First-principles data

1. (100) V7Sn surface in I4/mmm, 6.4 Å film: DFT-LDA work function 4.96 eV